Simulation summary

crystal	space group	system	functional	remark	result
pristine TiN(100)	-	Si atom (bonded to 2 H, and to N of the surface) of intact adsorbed SiH2, coverage 0.86 per nm²	RPBE ΔSCF on r²SCAN+rVV10 geometries	not checked against measurements	XPS chemical shift of Si 2p3/2 vs. Si bonded to 2 H in SiH2(g) (adsorbate-free surface work function added) -5.19 eV
polar orthorhombic ZrO2 (space group 29) with cation-site La at 6.25% and compensating O vacancies on 1.56% of the O sublattice	-	clamped to the polar phase's (001) plane at -3% biaxial strain, in its own lowest orientation, one quasi-random Zr30La2O63 cell	HSE06 on r²SCAN+rVV10 geometries	not checked against measurements	highest occupied energy level vs. that of the ferroelectric Pca2_1 film, aligned on the anions -0.11 eV; conduction band minimum relative to that of the polar Pca21 film (aligned at the anions) -0.19 eV
beta-gallium sesquioxide	C2/m, monoclinic	Be substitutional on Ga neighboring a Fe substitutional on Ga, charge +1, at a 4-fold site of Ga and a 6-fold site of Ga, C1 symmetry, atom: the defect's Be, with 3 O as neighbours	r2SCAN meta-GGA	-	Einstein frequency along the stiffest axis (all other atoms fixed) 807 cm^-1; Einstein wavenumber along the intermediate principal axis (all other atoms fixed) 742 cm^-1; single-atom vibrational frequency in the softest direction with all other atoms frozen 397 cm^-1
*N2O → *NO + *N on Mo(110) predosed with chlorine to 8.9 atoms nm⁻²	-	1.12 nm² cell	harmonic transition-state theory on rev-vdW-DF2	this method missed its lab check on clean surfaces' barriers; the layer rearranges into a higher form than its reference, and a lower one may exist	300 °C reverse rate constant per site at unit coverages, log10(k/s⁻¹) -4.3; log10 of the reactive sticking probability at 300 °C, assuming no blocking by the layer 0.0
cubic ruthenium monoaluminide	Pm-3m, cubic	boron atoms inserted at random interstitial positions, 2.8 per 100 lattice sites	DFT (PBEsol)	-	ρ_calc 7.92 g/cc; volume change relative to the perfect crystal with the same number of lattice sites (uncertainty at least 0.5 percentage points) 2.3 %
m-hafnium(IV) oxide	-	C substitutional on O neighboring a La substitutional on Hf, on the O site with 4 Hf neighbours at a mean 2.20 Å, net spin 1 μB at charge 0 and 0 μB at charge -1	HISS	such values missed their lab check	classical (Franck-Condon) emission energy for radiative electron capture at charge 0 1.52 eV; vertical defect-to-conduction-band transition energy, initial charge -1 3.93 eV
amorphous organosilicate dielectric (SiCOH) containing one -CH3 group per silicon atom (simulated as Si22C22O33H66)	-	reaction Si-O + CH3OH → Si-OCH3 + H-O of one molecule with one Si-O bond, at the bond with the lowest transition state found	r²SCAN+rVV10	barely checked against measurements; the glass is a bond-switching model; probably about 0.2 eV too low, to judge by coupled cluster on molecules	barrier to reaction from the molecule's energetically most favourable state beside the bond 1.52 eV
hexagonal lanthanum sesquioxide	-	Zr substitutional on La neighboring a native O interstitial, charge 0, spin 1/2, about Cs symmetry, nucleus: La with 7 O at 2.33 to 2.91 Å, 5.29 Å from the atom with the most spin	r²SCAN on HSE06 geometries	this charge is never the stable one	Voronoi atomic spin population ρ 0.000 electrons